We ran r²SCAN+rVV10 on an inhibitor layer of butylphosphonic acid (bound by BuPO3H2 → PC4H10O3* + ½ H2) on bare Mo(110) (1.54 nm² cell, 0.7 molecules per nm²) and found that its mean d_O-Mo at the adsorbate-surface interface is 2.26 angstrom, its Bader charge of the largest adsorbed moiety of a molecule, averaged over the molecules is -0.76 e and its dipole moment change per cell with respect to the uninhibited surface (positive end outward = positive) is 0.64 e Å.